Computed values

DFT-r2SCAN run on InGaZnO4 with an amorphous structure, O atom (bonded to 2 Ga and 2 Zn; 3.90 Å from the defect) at an O vacancy holding one H (charge -1; as H on metal; the missing O was bonded to 2 Ga and 1 Zn; nearest metals Zn at 1.6 Å, Ga at 1.8 Å, Ga at 1.9 Å, Zn at 3.2 Å and In at 3.3 Å) (remark: not checked against measurements; a learned potential made the glass; it may ionize in a larger cell; metals trap two of the electrons, and in HSE06 such forms are almost never as stable as charge +1; without the cell's charged background, about 0.2 eV higher per unit of positive charge; with the core hole its sign may differ) finished: initial-state O 1s core-level binding energy shift relative to the O average in the defect-free film = -0.15 eV, initial-state O 1s core-level binding energy shift relative to the same atom in the defect-free structure = 0.14 eV
DFT-r2SCAN run on amorphous oxide with a metal composition of In:Ga:Zn = 2:1:1, O atom (bonded to 1 In, 1 Ga and 1 Zn; 3.03 Å from the defect) at an O vacancy (charge +2; the missing O was bonded to 2 In and 1 Ga; nearest metals In at 2.2 Å, Ga at 2.9 Å, Zn at 3.2 Å, In at 3.4 Å and Ga at 3.8 Å) (remark: not checked against measurements; a learned potential made the glass; without the cell's charged background, about 0.2 eV higher per unit of positive charge; with the core hole its sign may differ) finished: initial-state O 1s core-level binding energy shift relative to the O average in the defect-free film = -0.36 eV, initial-state O 1s core-level binding energy shift relative to the same atom in the defect-free structure = -0.26 eV